crystal, system, method, remark, Rh-F distance in the transition state (breaking bond) [Å], net Bader charge on the adsorbate in the transition state [e], zero-point correction to the forward barrier [eV]
reaction RhF6* → RhF5* + F* on Si-terminated MnP-type RhSi(011) (axes b < a < c) precovered with 10.1 F per nm², in-plane cell area 1.58 nm², rev-vdW-DF2, "the layer has a lower arrangement that the search missed; the saddle has no imaginary mode on a rigid slab; a structure isn't fully relaxed; the surface itself rearranges; the layer rearranges into a higher form than its reference, and a lower one may exist; may include a further rebuilding of the surface", 2.33, -2.62, -0.03